Calculated properties

At the r2SCAN+rVV10 level, an N atom (bonded to H and 2 C, and to Hf of the surface) of intact adsorbed HNEt2 on a-HfO₂ with OH coverage of 6.7 nm⁻² (coverage 0.84 per nm²) (remark: one small patch, and a learned potential made the glass) shows a N–H bond length of 1.02 Å, a N–C bond length of 1.48 Å, a N–Hf(surf) bond length of 2.47 Å and a vertical offset Δz from the highest non-H atom of the pre-adsorption surface of -1.1 Å.